Q: What does BLYP give for monoclinic Mg3Rh2Zn4 (space group C2/m, No. 12) (remark: doubtful: it includes the strain energy of another functional's geometry)?
A: The ΔEf is -0.4 eV per atom.

Task: estimate the vdW-DF3-opt1 result for the point defect Sb_Sn in tetragonal La9AlSn2 (space group P4/mmm, No. 123) (on 1 of 4 sublattice sites).
Answer: density of states N(E) averaged over approximately EF ± 0.4 eV 1.248 states/eV per atom

Task: estimate the rev-vdW-DF2 result for the (110) tetragonal WIr5Al4 surface (space group P4/mmm, No. 123) (t_film = 8.2 Å) (remark: doubtful: it includes the strain energy of another functional's geometry).
Answer: surface energy 2.5 J/m²

Task: estimate the HSE12 result for the (010) monoclinic SrYAuSe3 surface (space group P21/m, No. 11) (t_film = 8.2 Å).
Answer: calculated minimum direct band gap 3.220 eV

Q: What does r2SCAN give for tetragonal ScMnCo2C (space group P4/mmm, No. 123) (remark: doubtful)?
A: The orbital moment of the most magnetic element is 0.023 Bohr magnetons.

Task: estimate the r2SCAN result for the neutral point defect Mg_Au (9-fold site) in hexagonal SrMg6Au4 (space group P-6m2, No. 187) (calculated in a cell of 33 atoms).
Answer: average displacement of first-nearest-neighbor atoms away from the defect site 0.125 Å and max. displacement of host atoms 0.135 Å

Task: estimate the PBEsol result for a (100) film of RhAs (about 11 Å thick, with Zr for the outermost As).
Answer: WF 3.0 eV

Task: estimate the BLYP result for the point defect Co_Ta (10-fold site) in orthorhombic ditantalum silicide (Ta2Si) (space group Pnma, No. 62) (on 1 of 16 sublattice sites) (remark: doubtful: it includes the strain energy of another functional's geometry).
Answer: substitution energy 0.8 eV

Q: What does r2SCAN+SOC give for a neutral Cu-on-Ag antisite (site 1 of 3) in Ag3CuIn8 (space group P422) (24-atom cell)?
A: The density of states N(E) averaged over approximately EF ± 0.4 eV is 0.363 states/eV per atom.

Q: What does HSE06 give for the neutral point defect V_Ge (site 2 of 4) in monoclinic Sn5Ge7 (space group P2, No. 3) (calculated in a cell of 24 atoms)?
A: The density of states N(E) averaged over approximately EF ± 0.4 eV is 0.183 states/eV per atom.

Q: What does evGW0@r2SCAN give for the point defect Co_In in cubic spinel cadmium indate (12.5% Co-doped)?
A: The calculated maximum gap around the Fermi energy is 1.152 eV and the calculated E_gap (HOMO-LUMO) is 1.152 eV.

Q: What does r2SCAN give for the neutral point defect V_Ca in orthorhombic Ca2IrO4 (space group Cmmm, No. 65) (calculated in a cell of 28 atoms)?
A: The density of states N(E) averaged over approximately EF ± 0.4 eV is 0.493 states/eV per atom.